First-principles data

crystal & theory & remark & vacancy-mediated migration barrier of substitutional F on Ir sites along [-111], as an F–vacancy pair [eV] & vacancy-mediated migration barrier of substitutional F on Ir sites along [1-45], as an F–vacancy pair [eV] & migration activation energy E$_{m}$ of the F interstitial along [-111] [eV] & migration activation energy E$_{m}$ of the F interstitial along [1-45] [eV] \\
\hline
F transport along the Σ7 symmetric tilt grain boundary of fcc Ir (boundary plane (321), tilt axis [-111]) & GGA-PBEsol & the same calculation in r2SCAN missed its lab check & 1.94 & 1.94 & 0.58 & 1.54 \\